{"formula": "hydrogen diffusion from below toward the Pd(111) surface", "case": "least strongly bound atom of the H adlayer (15.1 nm⁻², 9 per cell), from its lowest-energy site within 2.15 Å below the surface to its lowest-energy adsorption site, other adatoms remaining on the surface", "xc": "rev-vdW-DF2", "remark": "not checked against measurements", "overall energy barrier without zero-point correction [eV]": 0.11, "zero-point energy correction to the barrier [eV]": 0.1, "frequency prefactor evaluated at 300 °C [s⁻¹]": 3.9e+12}
{"formula": "InF3(01-12)", "case": "ligand transfer F* + SiCl2(CH3)2 → Cl* + SiFCl(CH3)2, which hands Cl to a top In atom (originally bonded to 6 F), lateral cell area of 1.17 nm²", "xc": "rev-vdW-DF2//r2SCAN+rVV10", "remark": "r2SCAN+rVV10 missed its lab check on barriers; a more strongly bound state lies off this path", "overall barrier including desorption (largest rise from any state to a later one) [eV]": 0.32}
{"formula": "inward diffusion of B at the Ni-terminated δ-Ni2Si(100) surface", "case": "axes b < a < c, 1.9 B atoms/nm², from its most stable site on the surface to that up to 2.15 Å deep", "xc": "BEEF-vdW on rescaled rev-vdW-DF2 geometries", "remark": "not checked against measurements", "overall energy barrier without zero-point correction [eV]": 0.65}
{"formula": "Ge(111), with one F on each top Ge atom", "case": "etch step (*Ge)GeF3 + F(g) → *Ge• + GeF4(g) (F• breaking the last Ge-Ge back bond; once the site has reacted with 2 F2), 1.25 nm² cell", "xc": "HSE06-D3(BJ)//r2SCAN+rVV10", "remark": "this method missed its lab check on barriers; an adsorbed atom starts beneath the surface; its electronic state is in doubt; no saddle was found; semilocal DFT tends to lower or remove radicals' barriers", "overall barrier including desorption (largest rise from any state to a later one) [eV]": 0.37}